Simulation summary

bare CoSi2(111), ending in a Si-Co-Si trilayer, Ge atom (in Cl3Ge; bonded to 3 Cl, and to Co of the surface) of reacted GeCl4 (split into Cl3Ge (on Co and Si) and Cl (on Co and Si)), coverage 0.91 per nm² by r2SCAN ΔSCF on r2SCAN+rVV10 geometries (remark: its lab check passed, but had no case like this; a 3p hole stands in for the 3d one; other products may be lower) → EB(Ge 3d5/2) (EF = 0, calibrated to one experimental line) 30.56 eV
Ar + Ge system (two neutral atoms in free space), lowest electronic state found, head-on collision, vs. center-of-mass energy by scalar-relativistic MP2 (remark: not checked against measurements) → internuclear separation at closest approach for E = 1 eV 2.178 Å, internuclear separation at closest approach for E = 3 eV 1.896 Å, internuclear separation at closest approach for E = 10 eV 1.581 Å, internuclear separation at closest approach for E = 30 eV 1.303 Å, internuclear separation at closest approach for E = 100 eV 1.000 Å, internuclear separation at closest approach for E = 300 eV 0.736 Å
the reaction AlI2* → AlI* + I* on Mo(321) by harmonic transition-state theory on RPBE//rev-vdW-DF2 (remark: a bond is so stretched that an adsorbate may be little more than its pieces; no saddle, as the path falls straight to the products) → log10 of the forward rate constant in s⁻¹ at 200 °C 11.8, log10 of the forward rate constant in s⁻¹ at 300 °C 11.8, log10 of the forward rate constant in s⁻¹ at 400 °C 11.8
gas-phase reaction ZnMe(NHEt) → ZnMe(NH2) + C2H4 by CCSD(T)//PBE0-D3(BJ) (remark: not checked against measurements) → single-step barrier height in enthalpy at 298 K 263.7 kJ mol⁻¹
amorphous In-Ga-Zn-O (In:Ga:Zn = 5:1:3), O atom (bonded to 2 In, 1 Ga and 1 Zn; 2.54 Å from the defect) at interstitial H (charge -1; as a hydroxyl; nearest metals In at 2.4 Å, In at 2.6 Å, In at 2.6 Å, Ga at 2.7 Å and In at 3.0 Å) by HSE06 on r2SCAN geometries (remark: such values missed their lab check; a learned potential made the glass; the structure isn't a minimum in HSE06; it may ionize in a larger cell; metals trap two of the electrons, and in HSE06 such forms are almost never as stable as charge +1) → ¹⁷O quadrupole coupling C_Q (eQV_zz/h) -3.24 MHz
bare (110) face of tungsten, pinacolborane adsorbed, 1.13 nm² supercell by rev-vdW-DF2//r2SCAN+rVV10 (remark: this method missed its lab check on desorption) → molecular E_ads, negative for exothermic adsorption -1.85 eV
HZO (HfZrO4) (Pc), complex of a vacancy on the O sublattice and a C substitutional on O, ordered alloy, ground-state structure in each charge state by r2SCAN meta-GGA (remark: not checked against measurements) → lowest principal value of the elastic dipole tensor for q = +2, EF = E_VBM (positive = expansive) 1.4 eV, P2 (principal elastic dipole components ordered P1 ≤ P2 ≤ P3, positive = expansive), q = +2, EF = E_VBM 5.5 eV, largest principal value of the elastic dipole tensor in charge state +2 with the Fermi level at the VBM (positive for lattice expansion) 7.3 eV
H2F3⁻ attack on a Si(GeH3)(OH)2-GeH3 cluster representing SiGe with Si–Ge bond rupture in aqueous medium, 3 additional explicit water molecules, 1 M etchant, associative mechanism by ωB97M-V/SMD//B3LYP-D4 (remark: this method missed its lab check) → INT3 free energy at 25 °C referenced to infinitely separated reactants (after bond scission, with a new group on the reaction center) 19.4 kJ mol⁻¹, ΔG(isolated reactants → TS4 with 5 H transfers) at 25 °C 26.9 kJ mol⁻¹, ΔG(separated reactants → product complex) at 25 °C -100.3 kJ mol⁻¹
perovskite SrHfO3 with 1 Ga and 1 Ta both substituting for Hf per 8 formula units, lowest-energy configuration found, relaxed to zero stress, space group P-1 by DFT-LDA (remark: not checked against measurements) → theoretical band gap 3.5 eV
tetragonal (P42/nmc) HfO2 with Gd on 12.5% of the cation sites, Si on 6.25% of the cation sites and compensating vacancies on 3.12% of the O sites, stress-free, one quasi-random Hf26Gd4Si2O62 cell by r2SCAN+rVV10 (remark: not checked against measurements; the tetragonal cell is distorted, and is tetragonal only on average) → average ion-clamped dielectric constant ε∞ 4.54
NaCl-type MgO with 1 Be substituted for Mg per 16 formula units, SG R3m, σij = 0 by r2SCAN+rVV10 (remark: not checked against measurements) → mean bond distance around Mg 2.087 Å, shortest bond distance involving magnesium 2.029 Å, CN_eff(Mg) 5.9, largest deviation of Mg from its ideal lattice site 0.09 Å, mean bond distance around Be 1.671 Å, shortest bond distance involving beryllium 1.670 Å
methylated amorphous SiO2 (a model of SiOCH), with 2.8 Si-CH3 and 1.4 OH per nm², reaction RuCpEt(CO)2 → Ru(C5H5)Et(CO)* + CO (RuCpEt(CO)2 = dicarbonyl(cyclopentadienyl)(ethyl)ruthenium) at a full inhibitor layer of (dimethylamino)trimethylsilane (bound by SiMe3(NMe2) + H* → SiC3H9* + C2H7N; 0.7 per nm²), 1.45 nm² cell, gas at 10 Pa by transition-state theory on HSE06-D3(BJ)//r2SCAN+rVV10 (remark: not checked against measurements; an unconfirmed saddle; one patch of a glass that a learned potential made; the slab may have a lower form; with estimated vibrations) → decadic logarithm of the rate coefficient in s⁻¹ for reaction out of the adsorbed state at 250 °C -9.7
the reaction CH3NC(CH3)NCH* → CH3NC(CH3)NC* + H* on Rh(111) by r2SCAN+rVV10//rev-vdW-DF2 (remark: not checked against measurements; the slab's lower magnetic state isn't used) → ΔrE for separately adsorbed species -0.26 eV
Al2Sc (Fd-3m), Cl on Sc's site by GGA-PBEsol (remark: not checked against measurements) → formation energy relative to the most stable Cl site in the extreme Al-rich limit, where a native defect has zero formation energy 0.00 eV, formation energy relative to the most stable Cl site in the extreme Sc-rich limit, where a native defect has zero formation energy 1.84 eV, formation energy above that of the most favorable Cl site, for chemical potentials at the middle of their allowed range 0.41 eV
surface reaction RuO3(OH)_ads → RuO4_ads + H_ads on single-crystal Ru(10-15) by harmonic transition-state theory on RPBE//rev-vdW-DF2 → log10 of the forward rate constant in s⁻¹ at 200 °C 3.3, log10 of the forward rate constant in s⁻¹ at 300 °C 5.0, log10 of the forward rate constant in s⁻¹ at 400 °C 6.2, base-10 logarithm of the per-site reverse rate constant in s⁻¹ at 300 °C and unit coverages 3.2
the gas-phase ion-pair formation e⁻ + Mo(C6H6)(CO)3 → Mo(C6H6)(CO)2⁻ + CO⁺ + e⁻ by B2GP-PLYP-D3(BJ)//ωB97X-D3(BJ) (remark: not checked against measurements) → thermodynamic threshold energy at 0 K 15.04 eV
polar o-phase (Pca21) HfO2 (010) film with 2 layers of metal ions and vacuum on both sides, c as the polar axis, 2 O removed from each side per 26 Å² cell, 2 F added for every O removed by r2SCAN+rVV10 (remark: not checked against measurements) → bulk energy difference ΔE, parent phase minus monoclinic (P21/c) phase 44.8 meV per cation
NiSi2, B step (close-packed, with a triangular microfacet) on the (111) surface, fluorite structure, unreconstructed, terrace ending in a whole Si-Ni-Si layer, one layer high, from the vicinal (553) surface with terraces 14.3 Å wide, lowest-energy edge termination in PBEsol at midway chemical potentials, whose least coordinated atom is Ni with 6 neighbours, stoichiometric by GGA-PBEsol → reduction in step energy per period due to relaxation 178 meV, number of missing neighbors within 2.80 Å per step period, in excess of those of the terraces 1.33, period along the step edge 3.81 Å, height of the surface step 3.11 Å
amorphous In-Ga-Zn oxide (In:Ga:Zn = 2:2:1), Ga atom (bonded to 4 O; 3.68 Å from the defect) at interstitial H (charge -1; as H on metal; nearest metals In at 1.9 Å, In at 2.0 Å, In at 2.8 Å, In at 3.1 Å and In at 3.4 Å) by r2SCAN meta-GGA (remark: not checked against measurements; a learned potential made the glass; usually not the lowest form at this charge; without the cell's charged background, about 0.2 eV higher per unit of positive charge; with the core hole its sign may differ) → Ga 1s binding energy shift in the initial-state approximation, relative to the Ga mean in the pristine film -0.24 eV, change in the atom's initial-state Ga 1s binding energy on introducing the defect -0.10 eV
SiCl2F(ads) on NbSi2(10-12) with Si termination by r2SCAN+rVV10//rev-vdW-DF2 (remark: the same calculation in rev-vdW-DF2 missed its lab check) → formation energy ΔEf with respect to gaseous HF, SiH4, HCl and H2 -3.75 eV
rutile phase of TiO2, (100) film at +2% biaxial strain, space group Pnn2 by GGA-PBEsol (remark: not checked against measurements) → lowest zone-centre optical mode frequency (24-atom cell, LO–TO splitting neglected) 51 cm⁻¹, highest Γ-point optical phonon frequency (24-atom cell, without LO-TO splitting) 792 cm⁻¹
amorphous Ga-Zn mixed oxide with a molar Ga-to-Zn ratio of 2:1, O atom (bonded to 2 Ga and 1 Zn; 2.78 Å from the defect) at interstitial H (charge -1; as H on metal; nearest metals Zn at 1.7 Å, Zn at 1.8 Å, Zn at 1.9 Å, Ga at 3.1 Å and Ga at 3.5 Å) by HSE06 on r2SCAN geometries (remark: such values missed their lab check; a learned potential made the glass; usually not the lowest form at this charge; includes a lasting rearrangement of the glass) → ¹⁷O quadrupole coupling C_Q (eQV_zz/h) 5.82 MHz
titanium aluminide (TiAl) (P4/mmm), γ-line for a rigid shift of 1/6[11-2] on the (111) plane, normal strain of +3% across the plane (positive = tensile), σ⊥ held at the resulting value and its work included by r2SCAN meta-GGA (remark: not checked against measurements; a lower, probably false magnetic state was set aside) → unstable SFE with out-of-plane relaxation only 296 mJ/m², position of the unstable stacking fault as a fraction of the slip vector (normal relaxation only) 0.68, GSFE at full slip (normal relaxation only) 211 mJ/m²
wurtzite AlN (P63mc), B on N's site, charge +4, B relaxed off the site, like an interstitial beside a vacancy by r2SCAN meta-GGA → B–N distance for the 2 nearest N atoms among the neighbors of B and of its initial site 1.49 Å, B–N bond-stretching force constant k (2 closest N among the neighbours of B and of its original site) 16.0 eV/Å², B–Al distance for the 2 nearest Al atoms among the neighbors of B and of its initial site 2.14 Å, B–Al bond-stretching force constant k (2 closest Al among the neighbours of B and of its original site) 7.8 eV/Å², B–Al distance for the 3rd nearest Al atom among the neighbors of B and of its initial site 2.16 Å, longitudinal spring constant between boron and its 3rd nearest aluminum atom among the neighbors of its relaxed and initial positions 8.4 eV/Å²
amorphous InGaZnO4 bearing 6.9 OH groups per square nanometer, O atom (in C5H8InO3; bonded to H and In; accepting an H bond from O) of the adsorbed product of the step O-In(acac)2* + H2O → O-In(OH)(acac)* + Hacac (earlier: In(acac)3 binds at O-H and loses acac as Hacac), θ = 0.86 nm⁻² by PBEsol ΔSCF on r2SCAN+rVV10 geometries (remark: not checked against measurements; one small patch, and a learned potential made the glass; the surface is metastable, as it has a lower form; the product may have lower forms) → ΔEB(O 1s) relative to O bound to 2 H in H2O(g) -3.96 eV
Rh(fcc)/Ta(bcc, 2 ML)/Rh(fcc) stack in the (111)/(110)/(111) orientation, written from the bottom layer up, lattice-matched with 11:9:11 surface cells, strains up to 0.4%, close-packed rows misoriented by 5° at the lower interface and 5° at the upper, upper lead in the same crystal orientation as the lower by r2SCAN + Landauer transport (remark: this method missed its lab check on sharp joins of pure metals; an idealized interface; it has moments that may be an artifact) → RA product 1.49 fΩ m², mean electron reflectivity 76.7 %, G/A (Landauer) 0.5145 ×10¹⁵ S/m²
aqueous cleavage of the In-O bond of In(OH)2(H2O)-OZn(OH)(H2O)2 (a cluster model of an oxide of In, Ga, Zn or Sn, such as IGZO or ITO) by HF2⁻, 3 additional explicit H₂O, etchant at 1 mol L⁻¹, path starting with binding of the new group at the metal center by ωB97M-V/SMD//B3LYP-D4 (remark: this method missed its lab check; the metal has fewer neighbors than in many solids, so may react far more easily than its film; the metal may hold too few waters; ωB97M-V's barriers on metals are below measured ones; forms with a further bridge, which can be much lower, were left out) → gas-phase ΔEel part of the activation Gibbs energy at 25 °C 61.3 kJ mol⁻¹, ΔΔG‡_solv (continuum model, 25 °C) -16.0 kJ mol⁻¹, zero-point vibrational energy (ZPVE) contribution to the Gibbs energy of activation at 25 °C -13.4 kJ mol⁻¹, ΔH‡_thermal (25 °C, excl. ZPE) -2.8 kJ mol⁻¹, activation entropy term −TΔS‡ at 25 °C 5.7 kJ mol⁻¹
silicon replacing one cobalt atom 3.0 Å beneath the CoSi(100) surface terminated by cobalt and silicon by r2SCAN+rVV10 on rescaled rev-vdW-DF2 geometries (remark: the same calculation in rev-vdW-DF2 missed its lab check on pure metals; the slab may have a lower magnetic state; metastable, as a structure with a displaced host atom lies lower) → seg. energy (ref. like site at depth 4.3 Å, negative favors this site) -0.55 eV
Y + Pd system (two neutral atoms in free space), lowest state found, φ defined by V(r) = (Z_1Z_2e²/4πε_0r)φ(r) by scalar-relativistic r2SCAN (remark: not checked against measurements) → φ(r = 0.7 Å) 0.0240, φ(r = 0.8 Å) 0.0164, φ(r = 0.9 Å) 0.0110, φ(r = 1 Å) 0.00734, φ(r = 1.1 Å) 0.00493, φ(r = 1.2 Å) 0.00331
reaction AlCpCl2* → AlCpCl* + Cl* on Al-terminated θ-CuAl2(001) by r2SCAN+rVV10//rev-vdW-DF2 (remark: this method puts whole depositions too far uphill) → ΔrE for separately adsorbed species 0.11 eV
parallel bilayer of PtS2 midway between AbC AbC and AbC BcA stacking, registry given bottom first, anions in caps by DFT-LDA (remark: not checked against measurements) → interlayer sliding energy measured from the AbC AbC registry 100.80 meV per unit cell, van der Waals gap (distance between facing atomic planes) 2.847 Å
c-silicon, Zn–vacancy pair, in the q = 0 charge state by r2SCAN meta-GGA (remark: such values missed their lab check; one k-point can split like atoms by about 0.3 eV; the frozen core may make Si's shifts 10 to 20% too large) → mean initial-state Si 2p binding energy shift of 6 atoms at 2.8 Å from the defect centre, relative to the pristine crystal 0.17 eV, mean initial-state Si 2p binding energy shift of 5 atoms at 4.0 Å from the defect centre, relative to the pristine crystal -0.10 eV, mean initial-state Si 2p binding energy shift of 6 atoms at 4.7 Å from the defect centre, relative to the pristine crystal 0.04 eV